{"formula": "monoclinic OsNaO2F2", "sg": "#14", "xc": "r2SCAN", "modulus of the Os atomic spin moment with SO coupling [Bohr magnetons]": 0.86}